Simulation summary

compound, space group, system, theory, result
Al₃LaMg₄, P4/mmm, -, PET-MAD-S 1.6 (machine-learned potential), minimum optical phonon frequency ω_min at the Γ point (imaginary modes negative) 87.46 1/cm
α-GeTe, R3m, -1% [1-100] uniaxial strain, MACE-MPA-0 (machine-learned potential), strain energy E_s 0.403 meV atom⁻¹; uniaxial normal stress (compression negative) -0.460 GPa